layered hexagonal (held flat) ZnO with Na on 25% of the cation sites and Ga on 25% of the cation sites, stress-free, one quasi-random Zn24Na12Ga12O48 cell; r2SCAN+rVV10 (remark: not checked against measurements); energy relative to the wurtzite phase 41.5 meV per formula unit
ZB Al0.75Sc0.25N containing 12.5% gadolinium (cation basis), fully relaxed, single Al30Sc12Gd6N48 SQS; LDA (remark: not checked against measurements); energy relative to the wurtzite phase 111.3 meV per formula unit
Cr-substituted AlN in the rocksalt structure (Cr cation-site fraction 16.7%), fully relaxed, single Al40Cr8N48 SQS; HSE06 on r2SCAN+rVV10 geometries (remark: the same calculation in r2SCAN+rVV10 missed its lab check; an electronic state is unsure); energy relative to the wurtzite phase 4.7 meV per formula unit
rock salt AlN with In on 25% of the cation sites, stress-free, one quasi-random Al36In12N48 cell; LDA (remark: the same calculation in r2SCAN+rVV10 missed its lab check); energy relative to the wurtzite phase 443.2 meV per formula unit
rock salt ZnO with Mg on 50% of the cation sites, stress-free, one quasi-random Zn24Mg24O48 cell; HSE06 on r2SCAN+rVV10 geometries (remark: the same calculation in r2SCAN+rVV10 missed its lab check); energy relative to the wurtzite phase 33.8 meV per formula unit
layered hexagonal (held flat) Al0.83Sc0.17N with Lu on 4.17% of the cation sites, stress-free, one quasi-random Al38Sc8Lu2N48 cell; r2SCAN (remark: not checked against measurements); energy relative to the wurtzite phase 160.1 meV per formula unit
planar-constrained hexagonal h-AlN with 12.5% of the cations replaced by Mg and 12.5% by Zr, fully relaxed, single Al36Mg6Zr6N48 SQS; PBEsol (remark: not checked against measurements); energy relative to the wurtzite phase 84.2 meV per formula unit
h-BN-like bulk GaN (layers kept flat) with 18.8% of the cations replaced by Be and 6.25% of the N atoms removed for charge compensation, fully relaxed, single Ga39Be9N45 SQS; PBEsol (remark: not checked against measurements); energy relative to the wurtzite phase 386.6 meV per formula unit
Al0.67Sc0.33N in the flat-layer P6_3/mmc-type hexagonal structure (planarity imposed), cation sites 18.8% occupied by Ti and 6.25% vacant for charge neutrality, fully relaxed, single Al20Sc16Ti9N48 SQS; r2SCAN (remark: not checked against measurements); energy relative to the wurtzite phase 11.9 meV per formula unit
ZB AlN containing 41.7% gadolinium (cation basis), fully relaxed, single Al28Gd20N48 SQS; r2SCAN+rVV10 (remark: not checked against measurements); energy relative to the wurtzite phase 80.4 meV per formula unit
B-substituted Al0.75Sc0.25N in the rocksalt structure (B cation-site fraction 4.17%), fully relaxed, single Al34Sc12B2N48 SQS; HSE06 on r2SCAN+rVV10 geometries (remark: the same calculation in r2SCAN+rVV10 missed its lab check); energy relative to the wurtzite phase 169.0 meV per formula unit
h-BN-like ZnO with 8.33% Mg substitution on the cation sublattice, layers constrained to be planar, fully relaxed, single Zn44Mg4O48 SQS; r2SCAN+rVV10 (remark: not checked against measurements); energy relative to the wurtzite phase 92.0 meV per formula unit
ZB Al0.67Sc0.33N containing 4.17% indium (cation basis), fully relaxed, single Al30Sc16In2N48 SQS; LDA (remark: not checked against measurements); energy relative to the wurtzite phase 98.3 meV per formula unit
layered hexagonal (held flat) GaN with Ti on 18.8% of the cation sites and compensating vacancies on 6.25% of the cation sites, stress-free, one quasi-random Ga36Ti9N48 cell; HSE06 on r2SCAN+rVV10 geometries (remark: not checked against measurements); energy relative to the wurtzite phase 286.2 meV per formula unit
planar-constrained hexagonal h-Al0.75Sc0.25N with 2.08% of the cations replaced by Ca and 2.08% by Zr, fully relaxed, single Al34Sc12ZrCaN48 SQS; HSE06 on r2SCAN+rVV10 geometries (remark: not checked against measurements); energy relative to the wurtzite phase 110.8 meV per formula unit
layered hexagonal (held flat) GaN with Mg on 8.33% of the cation sites and O on 8.33% of the anion sites, stress-free, one quasi-random Ga44Mg4N44O4 cell; r2SCAN (remark: not checked against measurements); energy relative to the wurtzite phase 419.5 meV per formula unit